Formula	Space group	Functional	Result
NiMnTeO₆	P4₂nm	r2SCAN+U	magnetic ordering (Curie) temperature 108 K; mean-field transition temperature T_MF 153 K; Weiss temperature θ_W 150 K; width of the magnon spectrum 63 meV; magnon stiffness 72 meV Å²; exchange stiffness coefficient 1.5 pJ/m
LiSrTeI	R3̄m	r2SCAN+rVV10	in-plane (ab) electron effective mass 0.42 m_0; electron effective mass along c 1.3 m_0
V₂Pd₈Au	C2/m	r2SCAN meta-GGA	V 3d partial density of states at the Fermi level per eV per V atom 1.53; Pd 4d partial density of states at the Fermi level per eV per Pd atom 0.43; Au 5d partial density of states at the Fermi level per eV per Au atom 0.19
SnOF₂	Pca2₁	r2SCAN+rVV10	density of states effective mass of holes 8.5 m_0; 300 K effective density of valence-band states N_V 6.2e+20 cm⁻³; energy separation ΔE to the next valence band 0.05 eV